DFT results

When PrNiBC [P4/nmm] is calculated with r2SCAN, the heat of formation is -0.42 eV per atom.